[rev-vdW-DF2] one substitutional W at a first-layer N site on TiN(100), W relaxes off the site: signed vertical distance of W above the clean slab's top atoms = 1.12 Å, W displacement from the ideal lattice site = 1.12 Å, distance between W and the closest Ti atom = 2.50 Å, partial charge on W from Bader analysis = -0.99 e, maximum host-atom displacement = 0.08 Å